DFT results

Within LAK on r²SCAN+rVV10 geometries, γ-InSe (R3m) with As on 6.25% of the Se sites (1.1×10²¹ cm⁻³) (bulk layered crystal, periodic array of neutral dopants, site beside 3 In (in its layer's lower half, along z), at the undoped r2SCAN+rVV10 lattice, site symmetry 3m, no spin-orbit coupling) (remark: the same calculation in HSE06 missed its lab check; another form is close in energy, and other methods may prefer it) is found to have a c-axis optical effective mass of the pure host with the Fermi level rigidly shifted to give the same hole density of 0.335 m_e and an optical mass m*_opt normal to c (undoped host, rigid bands, same hole concentration) of 1.39 m_e.
An ordered monolayer of the phosphonic acid C7H9O3P (R-PO(OH)2 → RPO3H* + ½ H2, R = benzyl) on pristine (111) facet of Ir (5.24 molecules/nm², 2 per cell) was studied in r²SCAN+rVV10 on rev-vdW-DF2 geometries (remark: not checked against measurements; a thicker slab probably binds a little more strongly), where its energy of reaction per attached molecule starting from the unfunctionalised substrate and the gas (negative if downhill) equals -1.62 eV.
InGaZnO4 in the R3m structure with 25% Ti occupancy of the Zn positions (dopant density 3.1×10²¹ cm⁻³) (non-SOC calculation, crystal with distinct Ga and Zn layers, ordered array of charge-neutral dopants, local symmetry Cs, undoped lattice constants from r2SCAN) was studied in LAK on r²SCAN geometries (remark: the same calculation in HSE06 missed its lab check; another form is close in energy, and other methods may prefer it), where its calculated carrier-induced bandgap shift at matched electron density (undoped host, uniform neutralising background) equals 0.034 eV, its increase in the optical gap ΔEg,opt (undoped host, equal electron density in jellium) equals 2.003 eV, its optical mass of the pristine host at the same free-electron density with compensating jellium equals 0.644 m_e and its unscreened Drude plasma energy with the dopants replaced by jellium at the same free-electron density equals 2.56 eV.
A freestanding nanowire (growth direction [110], diameter 0.79 nm) of OsSi (osmium monosilicide) (Pm-3m, No. 221) (wire stoichiometry Os8Si8, 16 atoms in the 1D unit cell) was studied in PBEsol on rescaled r²SCAN geometries (remark: not checked against measurements), where its E − E_bulk per atom at 0 K equals 1.181 eV per atom and its excess energy per unit nominal surface area at 0 K equals 2.94 J m⁻².
Within HSE06-D3(BJ)//r²SCAN+rVV10, the reaction Zr(acac)* + 3 F* → Zr vacancy + ZrF3(acac)(g) at a top Zr atom (originally bonded to 6 F; already out on the surface, 6.4 Å from its lattice site) on F-covered monoclinic ZrO2(-111), 18.0 F atoms/nm² (with surface reconstruction, 1.33 nm² surface cell) (remark: not checked against measurements; includes a rearrangement of the surface; the surface has many rebuilt forms, and lower ones may exist; the surface is metastable, as it has a lower form) is found to have a desorption energy of the volatile etch product of 3.25 eV.
Within DD-PBE0 on HSE06 geometries, a substitutional Bi impurity at the Al site in α-alumina (R-3c, No. 167) (charge -1, spin 1/2, about C3 symmetry, nucleus: Al with 6 O at 1.88 to 1.99 Å, 3.2 Å from the atom with the most spin) is found to have a quadrupole coupling constant CQ(²⁷Al) of 2.31 MHz and a Voronoi spin population of the atom of 0.029 electrons.
An ordered monolayer of the thiol C6H5F9S (R-SH → RS* + ½ H2, R = 1H,1H,2H,2H-perfluorohexyl) on pristine (110) facet of Ta (2.61 molecules/nm², 1 per cell) was studied in rev-vdW-DF2 (remark: this kind of calculation missed its lab check; such changes were mostly too negative), where its overlayer-induced change in work function ΔW equals -0.96 eV.
Within r²SCAN-D4//ωB97X-D3(BJ), the reactant complex of the gas-phase reaction Ru(cyclo[CHCHCHCHN])(EtCp) + SiF(OSiH3)3 → Ru(cyclo[CHCHCHCHN])F + Si(OSiH3)3(cyclo[C(CH2CH3)CHCHCHCH]) (singlet; second reactant: a molecular model of a fluoride; surface modeled: silica) (remark: not checked against measurements) is found to have an enthalpy change from the free reactants at 298 K of -36.0 kJ mol⁻¹.